DFT results

crystal, system, functional, centre-to-ligand Rh–O distance [angstrom], θ_min(O–Rh–O) [deg], θ_max(O–Rh–O) [deg]
gaseous Rh(OAc)3⁺, "doublet, cation of: tris(acetato)rhodium", ωB97X-D3(BJ), 1.993, 65, 167